Task: estimate the harmonic transition-state theory on RPBE//rev-vdW-DF2 result for hydrogenation of the surface acac ligand to Hacac* by N₂H₄*, leaving NH₂NH*, on Ru(0001) (Hacac: acetylacetone (enol), acac: acetylacetonate) (remark: close to its periodic image, so may depend on the cell's size; a lower minimum lies just before the saddle).
Answer: log10 of the forward rate constant in s⁻¹ (200 °C, per site at unit coverages) 10.8, log10 of the forward rate constant in s⁻¹ (300 °C, per site at unit coverages) 11.1 and log10 of the forward rate constant in s⁻¹ (400 °C, per site at unit coverages) 11.2

Task: estimate the r2SCAN+rVV10 result for tetragonal Hf₀.₅Zr₀.₅O₂:Sn (P42/nmc, Sn at 6.25% of cations) (lattice-matched to the polar phase's (001) plane under 0% biaxial strain, own minimum-energy orientation, cation disorder from a single Hf₁₅Zr₁₅Sn₂O₆₄ SQS).
Answer: mean Bader charge of Sn 2.59 e, mean Bader charge of Hf 2.73 e, mean Bader charge of Zr 2.70 e and mean Bader charge of O -1.35 e

Q: What does LAK on r2SCAN geometries give for an O atom (bonded to 4 Ga at 1.89 to 2.07 Å) in low-density amorphous InGaZnO₄ (5.53 g/cm³) (non-defective cell, melt-quench realization 7) (remark: such values missed their lab check; a learned potential made the glass)?
A: The quadrupole coupling C_Q of ¹⁷O is -2.15 MHz.

Q: What does rev-vdW-DF2 give for AlHI2 adsorbed on Cu(111) (remark: this method missed its lab check on binding energies)?
A: The harmonic free energy of adsorption at 10 Pa (200 °C) is -0.93 eV, the harmonic free energy of adsorption at 10 Pa (300 °C) is -0.67 eV and the harmonic free energy of adsorption at 10 Pa (400 °C) is -0.42 eV.